Simulation summary

crystal  symmetry  system  method  remark  result
OZn  -  Mg<sub>Zn</sub>-Al<sub>Zn</sub> pair  HSE06 hybrid DFT  -  total magnetisation (charge state +1) 0 μB
VO(PO4)  P4/n  interstitial H  r²SCAN+rVV10 with HSE06 band edges  further charges may be stable  PL FWHM (300 K, hole capture, initial charge 0) 0.66 eV
orthorhombic BaCu<sub>6</sub>Ge<sub>2</sub>S<sub>8</sub>  Pbcm, orthorhombic  point defect K<sub>Ba</sub>, in the growth that favours it most  r²SCAN with HSE06 band edges  -  formation energy at the VBM for charge state 0 0.73 eV; formation energy at the VBM for charge state -1 0.82 eV
tetragonal CaP<sub>2</sub>Pd<sub>2</sub>  I4/mmm, tetragonal  Cu at infinite dilution  r2SCAN meta-GGA  it replaces Pd; with a chemical potential of -0.71 eV for the replaced atom  solution energy E<sub>sol</sub> (elemental solute reference) -0.09 eV
cubic Au<sub>3</sub>NbTe<sub>4</sub>  P-43m, cubic  point defect Sb<sub>Te</sub>, in the growth that favours it most  r²SCAN+rVV10 with HSE06 band edges  -  formation energy for E<sub>F</sub> in the middle of the band gap 0.47 eV
orthorhombic O<sub>14</sub>P<sub>5</sub>Sb  Pnma, orthorhombic  point defect Sn<sub>Sb</sub>  DD-RSH-CAM  -  (+1/0) thermodynamic transition level above the valence band edge 3.46 eV; (+1/0) thermodynamic transition level below the conduction band edge 4.84 eV; (0/−1) thermodynamic transition level above the valence band edge 3.86 eV; (0/−1) thermodynamic transition level below the conduction band edge 4.44 eV
BaMgRhIn3  Pmma  neutral In vacancy, site 2f at 0.25 0.5 0.05, In-rich  r2SCAN meta-GGA  -  formation energy of the unrelaxed defect 1.72 eV; change in net magnetisation 0.0 μB
monoclinic AgBr<sub>4</sub>Pd  C2/c, monoclinic  -  r²SCAN+rVV10  -  bulk interlayer spacing 5.79 angstrom; shortest interatomic distance between layers 3.55 angstrom